[LDA] wurtzite GaN with Zn on 8.33% of the cation sites and Hf on 8.33% of the cation sites, (0001) film at +2% biaxial strain, one quasi-random Ga40Zn4Hf4N48 cell, uniform polarization reversal through the layered hexagonal structure (remark: not checked against measurements): barrier height for polarization switching = 356.8 meV per formula unit, E_reversed − E_initial (dopants fixed in place) = -1.6 meV per formula unit, spontaneous polarisation along c, taken as half the switched charge = 121.0 μC/cm2
[CCSD(T)//ωB97X-D3(BJ)] gas-phase dissociative ionization e⁻ + MnCp(NH2) → MnCp + NH2⁺ + 2 e⁻ (remark: not checked against measurements): minimum energy thermochemically required for the reaction at 0 K = 14.43 eV
[DD-PBE0 on HSE06 geometries] alpha-Al2O3 (R-3c), Hg on Al's site, charge +2, spin 1/2, about C1 symmetry, nucleus: O with 3 Al at 1.89 to 2.02 Å and 1 Hg at 2.00 Å, 2.82 Å from the atom with the most spin: ¹⁷O isotropic hyperfine coupling constant = -6.43 MHz, axial component of the ¹⁷O hyperfine tensor, (A∥ − A_iso)/2 = -7.58 MHz, C_Q(¹⁷O) = -10.7 MHz, integrated spin magnetization in the atom's Voronoi volume = 0.036 electrons
[RPBE//rev-vdW-DF2] reaction PtF6(g) + 6 CH3CH2I(g) + 3 H2(g) → Pt(s) + 6 C2H4(g) + 6 HF(g) + 6 HI(g) (remark: this method missed its lab check, putting depositions too far uphill): electronic contribution to the reaction energy = -2.80 eV, reaction free energy ΔG(T = 200 °C, p_i = 1 bar for each gas) = -8.89 eV, reaction free energy ΔG(T = 300 °C, p_i = 1 bar for each gas) = -10.03 eV, reaction free energy ΔG(T = 400 °C, p_i = 1 bar for each gas) = -11.16 eV
[LAK on r2SCAN geometries] amorphous In-Ga-Zn-O (In:Ga:Zn = 1:4:1), In atom (bonded to 6 O; 3.10 Å from the defect) at interstitial H (charge -1; as a hydroxyl; nearest metals Ga at 2.3 Å, Ga at 2.5 Å, Ga at 2.5 Å, Ga at 2.6 Å and Ga at 2.7 Å) (remark: such values missed their lab check, which had only other elements; a learned potential made the glass; it may ionize in a larger cell; metals trap two of the electrons, and in HSE06 such forms are almost never as stable as charge +1): ¹¹⁵In quadrupolar coupling constant C_Q = -82 MHz
[HSE06] 4H-carborundum, complex of oxygen replacing carbon and gallium replacing silicon, global-minimum configuration found for each charge state (remark: its two charges lie on unlike sites or axes; not checked against measurements): thermodynamic transition level ε(+1/0) relative to the valence band maximum at a hydrostatic volumetric strain of -1.5% = 2.755 eV, thermodynamic transition level ε(+1/0) relative to the valence band maximum at a hydrostatic volumetric strain of +1.5% = 2.641 eV, thermodynamic transition level ε(+1/0) relative to the valence band maximum under +2% biaxial strain in the (001) plane = 2.381 eV, (+1/0) charge transition level above the VBM at -1% strain under uniaxial stress along [100], most favorable defect orientation = 2.633 eV, (+1/0) charge transition level above the VBM at +1% strain under uniaxial stress along [100], most favorable defect orientation = 2.575 eV
[r2SCAN+rVV10] Al at the coincidence interface of Cu(111) with two sheets of 2H-MoS2, 1.04 nm² of interface per solute atom, surface cell ratio 19:12, relative rotation 6.6°, residual MoS2 strain -0.2% / -0.2% (remark: the same calculation in r2SCAN missed its lab check; an idealized interface, with no sites tried inside the MoS2; includes a transfer of charge that parted faces wouldn't have): Rice-Wang embrittlement energy per solute atom, signed negative for embrittlers and positive for cohesion enhancers, solute ending up on the MoS2 fracture surface = 2.77 eV, areal change in work of separation caused by the solute (negative if embrittling), solute on the MoS2 fracture surface = 0.43 J m-2
[PBEsol on r2SCAN geometries] Ge(100)(2×1) with every dimer capped by SH on one atom and H on the other, the SH groups all on the same side of the row, recoil ejection of H from the surface, H bonded to 1 surface Ge atom and 0.89 Å lower than the highest atom, initial velocity along the outward normal, 1.28 nm² supercell, T = 0 K (remark: the same calculation in r2SCAN missed its lab check on differences between elements' cohesive energies): energy to remove a neutral H atom to infinity without relaxation = 3.15 eV
[HSE06 (partly with r2SCAN force constants) + T-matrix and Boltzmann transport] wurtzite zinc monoxide (P63mc, hexagonal), bromine replacing oxygen, charge state +1, free-carrier scattering neglected, defect concentration 1 × 10²⁰ cm⁻³, directionally averaged (remark: the same calculation in r2SCAN missed its lab check on dopants that give free carriers; the defect's scattering is probably a little low): lattice thermal conductivity (T = 300 K, boundary mean free path Λ_b = 20 nm) = 8.75 W m⁻¹ K⁻¹, lattice thermal conductivity (T = 300 K, boundary mean free path Λ_b = 100 nm) = 15.1 W m⁻¹ K⁻¹, lattice thermal conductivity (T = 300 K, boundary mean free path Λ_b = 1000 nm) = 23.4 W m⁻¹ K⁻¹
[HSE06] diamond cubic elemental silicon, complex of a tellurium substitutional and a gold substitutional, global-minimum configuration found for each charge state: thermodynamic transition level ε(0/-1) relative to the valence band maximum at a hydrostatic volumetric strain of -1.5% = 0.922 eV, thermodynamic transition level ε(0/-1) relative to the valence band maximum at a hydrostatic volumetric strain of +1.5% = 0.928 eV, (0/-1) charge transition level above the VBM at -1% strain under uniaxial stress along [110], most favorable defect orientation = 0.897 eV, (0/-1) charge transition level above the VBM at +1% strain under uniaxial stress along [110], most favorable defect orientation = 0.924 eV
[PBEsol (partly with r2SCAN force constants) + T-matrix and Boltzmann transport] bixbyite In2O3 (Ia-3), Se on O's site, charge +4, Se relaxed off the site, like an interstitial beside a vacancy, no free-carrier scattering (remark: the same calculation in r2SCAN missed its lab check on dopants that give free carriers; the defect's scattering is probably a little low; rough, as it's largely extrapolated to long waves): lattice thermal conductivity (LTC) with 1 × 10^21 defects/cm^3 at room temperature = 3.19 W m⁻¹ K⁻¹
[r2SCAN] amorphous In-Ga-Zn-O (In:Ga:Zn = 2:1:3), O atom (bonded to 2 In, 1 Ga and 1 Zn; 3.38 Å from the defect) at an O vacancy holding one H (charge +1; as H on metal; the missing O was bonded to 1 In and 2 Zn; nearest metals Zn at 1.8 Å, In at 2.0 Å, Zn at 2.6 Å, Zn at 3.4 Å and Zn at 3.4 Å) (remark: not checked against measurements; a learned potential made the glass; without the cell's charged background, about 0.2 eV higher per unit of positive charge; with the core hole its sign may differ): initial-state O 1s core-level binding energy shift relative to the O average in the defect-free film = 0.58 eV, defect-induced initial-state shift in the O 1s binding energy of the same atom = 0.10 eV
[PBEsol] a single Co adatom on two layers of pseudomorphic Pd on Ru(0001) (remark: not checked against measurements; the added element's arrangement is assumed): minimum activation energy for surface diffusion by hopping = 0.122 eV
[r2SCAN] amorphous In-Ga-Zn-O (In:Ga:Zn = 3:2:1), O atom (bonded to 2 In, 1 Ga and 1 Zn; 3.66 Å from the defect) at interstitial H (charge +1; as a hydroxyl; nearest metals Zn at 2.3 Å, Ga at 2.4 Å, In at 2.6 Å, Ga at 3.0 Å and In at 3.0 Å) (remark: not checked against measurements; a learned potential made the glass; without the cell's charged background, about 0.2 eV higher per unit of positive charge; with the core hole its sign may differ): initial-state O 1s core-level binding energy shift relative to the O average in the defect-free film = 0.65 eV, defect-induced initial-state shift in the O 1s binding energy of the same atom = 0.02 eV
[optB88-vdW//rev-vdW-DF2] the reaction CH3CH2OH* → CH3CHOH* + H* on Rh(111) precovered with 1.3 hfac per nm², 1.57 nm² cell, hfac: hexafluoroacetylacetonate (remark: the same calculation in rev-vdW-DF2 missed its lab check on clean surfaces' barriers; any barrier to entering the layer is left out): E_TS relative to the gas-phase reactant = -0.40 eV
[r2SCAN] amorphous In-Ga oxide (In:Ga = 1:2), O atom (bonded to 2 In and 1 Ga at 1.89 to 2.17 Å), defect-free, quenched sample 6 (remark: such values missed their lab check; a learned potential made the glass): ¹⁷O QCC (C_Q) = 5.18 MHz, quadrupolar asymmetry parameter η_Q = 0.64
[RPBE//rev-vdW-DF2] reaction 2 [Al(CH3)2Cl]2(g) + NiCl2(g) → NiAl(s) + 3 Al(CH3)Cl2(g) + 5 CH3(g) (remark: this method missed its lab check, putting depositions too far uphill): reaction free energy ΔG(T = 400 °C, p_i = 1 bar for each gas) = 0.71 eV
[r2SCAN-D4/SMD//B3LYP-D4] breaking of the Si-O bond in a cluster model of SiO2, SiF3-OSiH3, on reaction with OH⁻ in the aqueous phase, +1 explicit H2O, [etchant] = 1 M, associative route (remark: this method missed its lab check; no saddle was found, so a constrained structure stands in for it; with so few waters the separated reactants lie too high, so the etchant seems too reactive): ΔG at 25 °C from the separated reactants to the first transition state (Si–O bond formation with hydrogen transfer) = 26.5 kJ mol⁻¹
[transition-state theory on r2SCAN+rVV10] vitreous LaAlO3, reaction Al-O + CH3OH → Al-OCH3 + H-O of one molecule with one Al-O bond, one typical site, d(Al–O) = 1.81 Å, ∠Al–O–X = 94°, 97° and 158° to this bond, attacked Al coordination 4 O, leaving O coordination 2 Al + 2 La (remark: not checked against measurements; a learned potential made the glass; other bonds change too; may be several orders of magnitude too high; the search is unsure in glasses with a metal; rough, as the saddle's unstable mode wasn't resolved; the attacked bond doesn't fully break; no tunnelling or back reaction): common logarithm of the rate per bond in s⁻¹ at sorption equilibrium with 1 bar of gas at 25 °C = -48.0
[HSE06 (relaxed in HSE06)] O interstitial in low-density amorphous InGaZnO4 (5.53 g/cm³) (remark: a learned potential made the glass; not checked against measurements; it may sooner change its charge at some sites; a lower hop is often missed): standard deviation over sites of the lowest single-hop barrier (charge -2, the spare oxide ion moves on) = 0.35 eV
[DD-r2SCAN] wurtzite aluminium nitride (P63mc, hexagonal), complex of an aluminum vacancy and calcium replacing aluminum, M_tot = 0 μ_B at q = 0, M_tot = 1 μ_B at q = -1: mass-weighted structural difference ΔQ = (Σ m_i ΔR_i²)^½ between charge states 0 and -1 = 1.55 amu^½ Å, largest single-atom relaxation between charge states 0 and -1 = 0.14 Å
[r2SCAN] rutile GeO2 (P42/mnm), Sb on Ge's site next to a vacancy of Ge, charge -3: Bader atomic charge at a single Ge site (distance to defect centre: 4.0 Å) = 2.58 e, 2-atom average of the Ge net atomic charge (Bader) at 4.1 Å from the defect center = 2.57 e, Bader atomic charge at a single Ge site (distance to defect centre: 4.4 Å) = 2.57 e
[r2SCAN] H_i defect in amorphous Ga-Sn oxide, cation ratio Ga:Sn = 1:1, charge state -1, H bonded to Sn (1.69 Å), closest O 2.11 Å away from H (remark: a learned potential made the glass; this method's wavenumbers just missed their lab check): frequency of the highest harmonic H mode = 2046 cm⁻¹, Bader charge of H = -0.33 e
[HSE06] defect complex of an oxygen vacancy and an added nitrogen atom near the a-ZrO2/a-SiO2 heterointerface, z = 1.2 Å into amorphous ZrO2, with z = 0 at interface 1 (remark: one site in one model; the defect moves or rebonds away from this site; a lower structure may be missing; not checked against measurements): passivation reaction energy at the midgap Fermi level of amorphous ZrO2, chemical potential set by N2 molecules (negative if exothermic) = 2.43 eV, E_reaction (passivation by NH3, −3/2 H2) at E_F = E_midgap of a-ZrO2, negative for exothermic = 3.54 eV